Computed values

amorphous phase of InGaZnO4 (3 K/ps quench), O atom (bonded to 1 In, 1 Ga and 2 Zn; to 1 In, 1 Ga and 1 Zn without the defect; 3.80 Å from the defect) at interstitial H (charge +1; as a hydroxyl; nearest metals In at 2.6 Å, Zn at 2.6 Å, In at 2.6 Å, Ga at 2.7 Å and Zn at 2.9 Å); HSE06 on r2SCAN geometries (remark: such values missed their lab check; a learned potential made the glass; includes a lasting rearrangement of the glass; the sign means little, as η is near 1); ¹⁷O NMR quadrupolar coupling parameter C_Q: 2.49 MHz
amorphous indium gallium zinc oxide with an atomic ratio of In:Ga:Zn = 1:3:2, O atom (bonded to 1 In, 1 Ga and 2 Zn; 3.42 Å from the defect) at interstitial H (charge -1; as a hydroxyl; nearest metals Zn at 2.4 Å, In at 2.7 Å, In at 2.8 Å, Ga at 2.8 Å and Ga at 3.0 Å); HSE06 on r2SCAN geometries (remark: such values missed their lab check; a learned potential made the glass; it may ionize in a larger cell; metals trap two of the electrons, and in HSE06 such forms are almost never as stable as charge +1); ¹⁷O NMR quadrupolar coupling parameter C_Q: 1.20 MHz
amorphous In-Ga-Zn oxide (In:Ga:Zn = 2:2:1), O atom (bonded to 2 Ga and 1 Zn; 2.71 Å from the defect) at interstitial H (charge -1; as H on metal; nearest metals In at 1.7 Å, Ga at 2.5 Å, Ga at 2.6 Å, Ga at 3.3 Å and Ga at 3.3 Å); HSE06 on r2SCAN geometries (remark: such values missed their lab check; a learned potential made the glass; the structure isn't a minimum in HSE06; usually not the lowest form at this charge); ¹⁷O NMR quadrupolar coupling parameter C_Q: 5.20 MHz
amorphous indium gallium zinc oxide with an atomic ratio of In:Ga:Zn = 1:1:2, O atom (bonded to 1 In, 1 Ga and 2 Zn; 3.07 Å from the defect) at interstitial H (charge -1; as a hydroxyl; nearest metals Ga at 2.5 Å, In at 2.7 Å, Ga at 2.8 Å, In at 3.0 Å and Zn at 3.1 Å); HSE06 on r2SCAN geometries (remark: such values missed their lab check; a learned potential made the glass; the structure isn't a minimum in HSE06; metals trap two of the electrons, and in HSE06 such forms are almost never as stable as charge +1; includes a lasting rearrangement of the glass); ¹⁷O NMR quadrupolar coupling parameter C_Q: 2.60 MHz
amorphous Ga2O3, O atom (bonded to 3 Ga at 1.83 to 1.93 Å) (the higher in coupling of 2 such), defect-free, quenched sample 2; r2SCAN (remark: such values missed their lab check; a learned potential made the glass); ¹⁷O NMR quadrupolar coupling parameter C_Q: 6.47 MHz; η (EFG): 0.35
amorphous In-Ga-Zn oxide (In:Ga:Zn = 2:1:1), O atom (neighbours Ga at 2.01 Å (which has 5 O), In at 2.03 Å (4 O), In at 2.27 Å (5 O), In at 2.27 Å (5 O); 2.59 Å from the defect) at an O vacancy (charge 0; the missing O was bonded to 4 In; nearest metals In at 1.7 Å, In at 1.9 Å, In at 2.4 Å, In at 2.7 Å and In at 3.6 Å); r2SCAN (remark: such values missed their lab check; a learned potential made the glass); ¹⁷O NMR quadrupolar coupling parameter C_Q: -2.13 MHz; η (EFG): 0.52